Simulation summary

Within transition-state theory with Eckart tunneling on PBE0-D3(BJ)//ωB97X-D3(BJ), Pt(CH3)2(cod)(g) + SiCl4(g) → Pt(CH3)(cod)Cl(g) + SiCl3CH3(g) (cod: 1,5-cyclooctadiene) (remark: not checked against measurements; part of the path wasn't followed, so the barrier may be higher) is found to have a log₁₀ of the rate coefficient in cm³ molecule⁻¹ s⁻¹ at 100 °C in the high-pressure limit of -32.1, a log₁₀ of the rate coefficient in cm³ molecule⁻¹ s⁻¹ at 200 °C in the high-pressure limit of -28.7, a log₁₀ of the rate coefficient in cm³ molecule⁻¹ s⁻¹ at 300 °C in the high-pressure limit of -26.4 and a log₁₀ of the rate coefficient in cm³ molecule⁻¹ s⁻¹ at 400 °C in the high-pressure limit of -24.8.
the gas-phase silylation Pt(MeCp)(CH3)3 + SiHCl3 → Pt(SiCl3)(MeCp)(CH3)2 + CH4 was studied in transition-state theory with Eckart tunneling on PW6B95-D3(BJ)//ωB97X-D3(BJ) (remark: not checked against measurements; part of the path wasn't followed, so the barrier may be higher), where its log₁₀ of the rate coefficient in cm³ molecule⁻¹ s⁻¹ at 100 °C in the high-pressure limit equals -33.3, its log₁₀ of the rate coefficient in cm³ molecule⁻¹ s⁻¹ at 200 °C in the high-pressure limit equals -29.5, its log₁₀ of the rate coefficient in cm³ molecule⁻¹ s⁻¹ at 300 °C in the high-pressure limit equals -27.0 and its log₁₀ of the rate coefficient in cm³ molecule⁻¹ s⁻¹ at 400 °C in the high-pressure limit equals -25.2.
the homogeneous gas reaction in which MoF6 and In(CH3)3 swap ligands to yield Mo(CH3)F5 and In(CH3)2F was studied in transition-state theory with Eckart tunneling on ωB97M-V//ωB97X-D3(BJ) (ωB97X-V for some structures) (remark: not checked against measurements; the pair may be trapped as a complex), where its log₁₀ of the rate coefficient in cm³ molecule⁻¹ s⁻¹ at 100 °C in the high-pressure limit equals -20.5, its log₁₀ of the rate coefficient in cm³ molecule⁻¹ s⁻¹ at 200 °C in the high-pressure limit equals -19.5, its log₁₀ of the rate coefficient in cm³ molecule⁻¹ s⁻¹ at 300 °C in the high-pressure limit equals -18.7 and its log₁₀ of the rate coefficient in cm³ molecule⁻¹ s⁻¹ at 400 °C in the high-pressure limit equals -18.2.
Within transition-state theory with Eckart tunneling on PBE0-D3(BJ)//ωB97X-D3(BJ), the gas-phase ligand exchange Ir(EtCp)(cod) + AlH3 → IrH(cod) + AlH2(EtCp) (cod: 1,5-cyclooctadiene) (remark: not checked against measurements; in ωB97M-V at 300 °C it's limited by the products' separation, so only an upper bound; one step's saddle wasn't found in DFT) is found to have a log₁₀ of the rate coefficient in cm³ molecule⁻¹ s⁻¹ at 100 °C in the high-pressure limit of -26.5, a log₁₀ of the rate coefficient in cm³ molecule⁻¹ s⁻¹ at 200 °C in the high-pressure limit of -22.2, a log₁₀ of the rate coefficient in cm³ molecule⁻¹ s⁻¹ at 300 °C in the high-pressure limit of -19.3 and a log₁₀ of the rate coefficient in cm³ molecule⁻¹ s⁻¹ at 400 °C in the high-pressure limit of -17.4.
the formation of MoO(OH)Br3 from MoO2Br2 and HBr via gas-phase addition was studied in transition-state theory with Eckart tunneling on CCSD(T)//ωB97X-D3(BJ) (remark: not checked against measurements; part of the path wasn't followed, so the barrier may be higher; may be far slower at low pressure; its basis overbinds saddles with such heavy atoms, so the barrier is probably too low), where its log₁₀ of the rate coefficient in cm³ molecule⁻¹ s⁻¹ at 100 °C in the high-pressure limit equals -22.4, its log₁₀ of the rate coefficient in cm³ molecule⁻¹ s⁻¹ at 200 °C in the high-pressure limit equals -20.6, its log₁₀ of the rate coefficient in cm³ molecule⁻¹ s⁻¹ at 300 °C in the high-pressure limit equals -19.4 and its log₁₀ of the rate coefficient in cm³ molecule⁻¹ s⁻¹ at 400 °C in the high-pressure limit equals -18.5.
Within transition-state theory with Eckart tunneling on PW6B95-D3(BJ)//ωB97X-D3(BJ), Ni(CH2CHCH2)Cp + SiH(CH3)3 → NiHCp + Si(CH2CHCH2)(CH3)3 (ligand exchange, gas phase) (remark: not checked against measurements; part of the path wasn't followed, so the barrier may be higher; needs a change of spin, so may be far slower) is found to have a log10 of the high-pressure-limit rate constant (cm³ molecule⁻¹ s⁻¹) for the singlet pathway at 100 °C of -31.0, a log10 of the high-pressure-limit rate constant (cm³ molecule⁻¹ s⁻¹) for the singlet pathway at 200 °C of -27.6, a log10 of the high-pressure-limit rate constant (cm³ molecule⁻¹ s⁻¹) for the singlet pathway at 300 °C of -25.4 and a log10 of the high-pressure-limit rate constant (cm³ molecule⁻¹ s⁻¹) for the singlet pathway at 400 °C of -23.9.
the gas-phase protolysis TaH3Cp2 + CH3CH2OH → TaH3(CH3CH2O)Cp + CpH was studied in transition-state theory with Eckart tunneling on ωB97M-V//ωB97X-D3(BJ) (remark: this method missed its lab check on rates; part of the path wasn't followed, so the barrier may be higher), where its log₁₀ of the rate coefficient in cm³ molecule⁻¹ s⁻¹ at 100 °C in the high-pressure limit equals -33.2, its log₁₀ of the rate coefficient in cm³ molecule⁻¹ s⁻¹ at 200 °C in the high-pressure limit equals -29.3, its log₁₀ of the rate coefficient in cm³ molecule⁻¹ s⁻¹ at 300 °C in the high-pressure limit equals -26.7 and its log₁₀ of the rate coefficient in cm³ molecule⁻¹ s⁻¹ at 400 °C in the high-pressure limit equals -24.8.
the gas-phase abstraction Ni(dmap)2 + CH3 → Ni(CH3N(CH2)CH2CH(CH3)O)(dmap) + CH4 (dmap: 1-dimethylamino-2-propoxide) was studied in transition-state theory with Eckart tunneling on PW6B95-D3(BJ)//ωB97X-D3(BJ) (remark: not checked against measurements; spin-contaminated), where its log₁₀ of the rate coefficient in cm³ molecule⁻¹ s⁻¹ at 100 °C in the high-pressure limit equals -17.4, its log₁₀ of the rate coefficient in cm³ molecule⁻¹ s⁻¹ at 200 °C in the high-pressure limit equals -16.6, its log₁₀ of the rate coefficient in cm³ molecule⁻¹ s⁻¹ at 300 °C in the high-pressure limit equals -16.1 and its log₁₀ of the rate coefficient in cm³ molecule⁻¹ s⁻¹ at 400 °C in the high-pressure limit equals -15.6.
Within transition-state theory with Eckart tunneling on PW6B95-D3(BJ)//ωB97X-D3(BJ), the gas-phase reaction HfCp2Cl2 + cyclo[CH2SiH2CH2SiH2] → Hf(CH2SiH2CH2SiH2Cl)Cp2Cl (second reactant: a molecular model of a carbosilane ring of two Si; surface modeled: a low-k organosilicate) (remark: not checked against measurements; another of the model's groups binds in the highest saddle, which may lie too low) is found to have a log₁₀ of the rate coefficient in cm³ molecule⁻¹ s⁻¹ at 100 °C in the high-pressure limit of -33.3, a log₁₀ of the rate coefficient in cm³ molecule⁻¹ s⁻¹ at 200 °C in the high-pressure limit of -29.7, a log₁₀ of the rate coefficient in cm³ molecule⁻¹ s⁻¹ at 300 °C in the high-pressure limit of -27.3 and a log₁₀ of the rate coefficient in cm³ molecule⁻¹ s⁻¹ at 400 °C in the high-pressure limit of -25.7.
Within transition-state theory with Eckart tunneling on PBE0-D3(BJ)//ωB97X-D3(BJ), the gas-phase conversion of Nb(CH3)3Cl2 to Nb(SiH3)(CH3)2Cl2 via silylation by Si2H6 with release of SiH3CH3 (remark: not checked against measurements) is found to have a log₁₀ of the rate coefficient in cm³ molecule⁻¹ s⁻¹ at 100 °C in the high-pressure limit of -32.8, a log₁₀ of the rate coefficient in cm³ molecule⁻¹ s⁻¹ at 200 °C in the high-pressure limit of -29.3, a log₁₀ of the rate coefficient in cm³ molecule⁻¹ s⁻¹ at 300 °C in the high-pressure limit of -27.0 and a log₁₀ of the rate coefficient in cm³ molecule⁻¹ s⁻¹ at 400 °C in the high-pressure limit of -25.3.
Within transition-state theory with Eckart tunneling on PBE0-D3(BJ)//ωB97X-D3(BJ), the gas-phase protolysis Hf(CH3O)4 + HI → Hf(CH3O)3I + CH3OH (remark: the same calculation in ωB97M-V missed its lab check on rates; overstated, as the saddle lies below the reactants) is found to have a log₁₀ of the rate coefficient in cm³ molecule⁻¹ s⁻¹ at 100 °C in the high-pressure limit of -11.3, a log₁₀ of the rate coefficient in cm³ molecule⁻¹ s⁻¹ at 200 °C in the high-pressure limit of -11.7, a log₁₀ of the rate coefficient in cm³ molecule⁻¹ s⁻¹ at 300 °C in the high-pressure limit of -11.9 and a log₁₀ of the rate coefficient in cm³ molecule⁻¹ s⁻¹ at 400 °C in the high-pressure limit of -12.1.
Mo(CH2CHCHCH2)2 + CH4 → MoH(CH2CHCHCH2)2(CH3) (gas phase, oxidative addition) was studied in transition-state theory with Eckart tunneling on PBE0-D3(BJ)//ωB97X-D3(BJ) (remark: the same calculation in ωB97M-V missed its lab check on rates; one step's saddle wasn't found in DFT; needs a change of spin, so may be far slower; another path, which needs no crossing of spins, may set the rate; may be far slower at low pressure), where its log10 of the high-pressure-limit rate constant (cm³ molecule⁻¹ s⁻¹) for the singlet pathway at 100 °C equals -16.8, its log10 of the high-pressure-limit rate constant (cm³ molecule⁻¹ s⁻¹) for the singlet pathway at 200 °C equals -16.2, its log10 of the high-pressure-limit rate constant (cm³ molecule⁻¹ s⁻¹) for the singlet pathway at 300 °C equals -15.8 and its log10 of the high-pressure-limit rate constant (cm³ molecule⁻¹ s⁻¹) for the singlet pathway at 400 °C equals -15.5.
Within transition-state theory with Eckart tunneling on CCSD(T)//ωB97X-D3(BJ), the homogeneous gas reaction CoCl2 + SiCl3 → CoCl + SiCl4 (abstraction route) (remark: not checked against measurements; in ωB97M-V at 300 °C it's limited by collisions, so only an upper bound; overstated, as the saddle lies below the reactants; its basis overbinds saddles with such heavy atoms, so the barrier is probably too low) is found to have a log₁₀ of the rate coefficient in cm³ molecule⁻¹ s⁻¹ at 100 °C in the high-pressure limit of -9.6, a log₁₀ of the rate coefficient in cm³ molecule⁻¹ s⁻¹ at 200 °C in the high-pressure limit of -9.5, a log₁₀ of the rate coefficient in cm³ molecule⁻¹ s⁻¹ at 300 °C in the high-pressure limit of -9.5 and a log₁₀ of the rate coefficient in cm³ molecule⁻¹ s⁻¹ at 400 °C in the high-pressure limit of -9.4.
the gas-phase reaction MoO(CH3O)Cl3 + CH3OH → MoO(CH3O)2Cl2 + HCl was studied in transition-state theory with Eckart tunneling on ωB97M-V//ωB97X-D3(BJ) (remark: this method missed its lab check on rates), where its log₁₀ of the rate coefficient in cm³ molecule⁻¹ s⁻¹ at 100 °C in the high-pressure limit equals -14.8, its log₁₀ of the rate coefficient in cm³ molecule⁻¹ s⁻¹ at 200 °C in the high-pressure limit equals -14.7, its log₁₀ of the rate coefficient in cm³ molecule⁻¹ s⁻¹ at 300 °C in the high-pressure limit equals -14.7 and its log₁₀ of the rate coefficient in cm³ molecule⁻¹ s⁻¹ at 400 °C in the high-pressure limit equals -14.6.
Within transition-state theory with Eckart tunneling on ωB97M-V//ωB97X-D3(BJ), the gas-phase reaction SiHCl2F + HF → SiHClF2 + HCl (remark: this method missed its lab check on rates) is found to have a log₁₀ of the rate coefficient in cm³ molecule⁻¹ s⁻¹ at 100 °C in the high-pressure limit of -27.4, a log₁₀ of the rate coefficient in cm³ molecule⁻¹ s⁻¹ at 200 °C in the high-pressure limit of -24.4, a log₁₀ of the rate coefficient in cm³ molecule⁻¹ s⁻¹ at 300 °C in the high-pressure limit of -22.5 and a log₁₀ of the rate coefficient in cm³ molecule⁻¹ s⁻¹ at 400 °C in the high-pressure limit of -21.1.
the gas-phase reaction Mo(MeCp)(CO)(NO) + Si(NH2)(OSiH3)3 → MoH(NHSi(OSiH3)3)(MeCp)(CO)(NO) (second reactant: a molecular model of an amino group on oxide; surface modeled: silicon oxynitride) was studied in transition-state theory with Eckart tunneling on ωB97M-V//ωB97X-D3(BJ) (remark: not checked against measurements; overstated, as the saddle lies below the reactants; the pair may be trapped as a complex), where its log₁₀ of the rate coefficient in cm³ molecule⁻¹ s⁻¹ at 100 °C in the high-pressure limit equals -16.3, its log₁₀ of the rate coefficient in cm³ molecule⁻¹ s⁻¹ at 200 °C in the high-pressure limit equals -16.6, its log₁₀ of the rate coefficient in cm³ molecule⁻¹ s⁻¹ at 300 °C in the high-pressure limit equals -16.8 and its log₁₀ of the rate coefficient in cm³ molecule⁻¹ s⁻¹ at 400 °C in the high-pressure limit equals -16.9.
Within transition-state theory with Eckart tunneling on PW6B95-D3(BJ)//ωB97X-D3(BJ), the gas-phase protolysis WO(CH3O)2F2 + CH3OH → WO(CH3O)3F + HF (remark: the same calculation in ωB97M-V missed its lab check on rates; overstated, as the saddle lies below the reactants) is found to have a log₁₀ of the rate coefficient in cm³ molecule⁻¹ s⁻¹ at 100 °C in the high-pressure limit of -14.8, a log₁₀ of the rate coefficient in cm³ molecule⁻¹ s⁻¹ at 200 °C in the high-pressure limit of -14.9, a log₁₀ of the rate coefficient in cm³ molecule⁻¹ s⁻¹ at 300 °C in the high-pressure limit of -14.9 and a log₁₀ of the rate coefficient in cm³ molecule⁻¹ s⁻¹ at 400 °C in the high-pressure limit of -14.9.
the gas-phase reaction SiH(CH3)(OH)2 + H2O → SiH(OH)3 + CH4 was studied in transition-state theory with Eckart tunneling on ωB97M-V//ωB97X-D3(BJ) (remark: this method missed its lab check on rates), where its log₁₀ of the rate coefficient in cm³ molecule⁻¹ s⁻¹ at 100 °C in the high-pressure limit equals -35.9, its log₁₀ of the rate coefficient in cm³ molecule⁻¹ s⁻¹ at 200 °C in the high-pressure limit equals -31.5, its log₁₀ of the rate coefficient in cm³ molecule⁻¹ s⁻¹ at 300 °C in the high-pressure limit equals -28.6 and its log₁₀ of the rate coefficient in cm³ molecule⁻¹ s⁻¹ at 400 °C in the high-pressure limit equals -26.5.
Within transition-state theory with Eckart tunneling on r²SCAN-D4//ωB97X-D3(BJ), the gas-phase reaction TiFI3 + HI → TiI4 + HF (remark: the same calculation in ωB97M-V missed its lab check on rates) is found to have a log₁₀ of the rate coefficient in cm³ molecule⁻¹ s⁻¹ at 100 °C in the high-pressure limit of -22.4, a log₁₀ of the rate coefficient in cm³ molecule⁻¹ s⁻¹ at 200 °C in the high-pressure limit of -20.6, a log₁₀ of the rate coefficient in cm³ molecule⁻¹ s⁻¹ at 300 °C in the high-pressure limit of -19.4 and a log₁₀ of the rate coefficient in cm³ molecule⁻¹ s⁻¹ at 400 °C in the high-pressure limit of -18.5.
the gas-phase ligand exchange MoO2I2 + BCl3 → MoO2ClI + BCl2I was studied in transition-state theory with Eckart tunneling on ωB97M-V//ωB97X-D3(BJ) (remark: not checked against measurements; a lower saddle may exist), where its log₁₀ of the rate coefficient in cm³ molecule⁻¹ s⁻¹ at 100 °C in the high-pressure limit equals -23.6, its log₁₀ of the rate coefficient in cm³ molecule⁻¹ s⁻¹ at 200 °C in the high-pressure limit equals -21.8, its log₁₀ of the rate coefficient in cm³ molecule⁻¹ s⁻¹ at 300 °C in the high-pressure limit equals -20.5 and its log₁₀ of the rate coefficient in cm³ molecule⁻¹ s⁻¹ at 400 °C in the high-pressure limit equals -19.6.
Within transition-state theory with Eckart tunneling on CCSD(T)//ωB97X-D3(BJ), the gas-phase protolysis WOF2I2 + HI → WOFI3 + HF (remark: the same calculation in ωB97M-V missed its lab check on rates; its basis overbinds saddles with such heavy atoms, so the barrier is probably too low) is found to have a log₁₀ of the rate coefficient in cm³ molecule⁻¹ s⁻¹ at 100 °C in the high-pressure limit of -21.9, a log₁₀ of the rate coefficient in cm³ molecule⁻¹ s⁻¹ at 200 °C in the high-pressure limit of -20.1, a log₁₀ of the rate coefficient in cm³ molecule⁻¹ s⁻¹ at 300 °C in the high-pressure limit of -19.0 and a log₁₀ of the rate coefficient in cm³ molecule⁻¹ s⁻¹ at 400 °C in the high-pressure limit of -18.1.
Within transition-state theory with Eckart tunneling on PBE0-D3(BJ)//ωB97X-D3(BJ), the vapor-phase conversion of WBr5 to W(CH3CH(CH3)O)Br4 by protonolysis with CH3CH(CH3)OH (byproduct HBr) (remark: the same calculation in ωB97M-V missed its lab check on rates; overstated, as the saddle lies below the reactants; strong spin-orbit coupling is left out) is found to have a log₁₀ of the rate coefficient in cm³ molecule⁻¹ s⁻¹ at 100 °C in the high-pressure limit of -14.1, a log₁₀ of the rate coefficient in cm³ molecule⁻¹ s⁻¹ at 200 °C in the high-pressure limit of -14.5, a log₁₀ of the rate coefficient in cm³ molecule⁻¹ s⁻¹ at 300 °C in the high-pressure limit of -14.8 and a log₁₀ of the rate coefficient in cm³ molecule⁻¹ s⁻¹ at 400 °C in the high-pressure limit of -14.9.
Within transition-state theory with Eckart tunneling on r²SCAN-D4//ωB97X-D3(BJ), the gas-phase reaction In(CH3)2(NH2) + NH3 → In(CH3)(NH2)2 + CH4 (remark: the same calculation in ωB97M-V missed its lab check on rates) is found to have a log₁₀ of the rate coefficient in cm³ molecule⁻¹ s⁻¹ at 100 °C in the high-pressure limit of -23.5, a log₁₀ of the rate coefficient in cm³ molecule⁻¹ s⁻¹ at 200 °C in the high-pressure limit of -21.6, a log₁₀ of the rate coefficient in cm³ molecule⁻¹ s⁻¹ at 300 °C in the high-pressure limit of -20.2 and a log₁₀ of the rate coefficient in cm³ molecule⁻¹ s⁻¹ at 400 °C in the high-pressure limit of -19.1.
Within transition-state theory with Eckart tunneling on r²SCAN-D4//ωB97X-D3(BJ), the homogeneous gas reaction in which SiH2I2 and In(CH3)3 swap ligands to yield SiHI2CH3 and InH(CH3)2 (remark: not checked against measurements; part of the path wasn't followed, so the barrier may be higher) is found to have a log₁₀ of the rate coefficient in cm³ molecule⁻¹ s⁻¹ at 100 °C in the high-pressure limit of -25.8, a log₁₀ of the rate coefficient in cm³ molecule⁻¹ s⁻¹ at 200 °C in the high-pressure limit of -23.7, a log₁₀ of the rate coefficient in cm³ molecule⁻¹ s⁻¹ at 300 °C in the high-pressure limit of -22.3 and a log₁₀ of the rate coefficient in cm³ molecule⁻¹ s⁻¹ at 400 °C in the high-pressure limit of -21.4.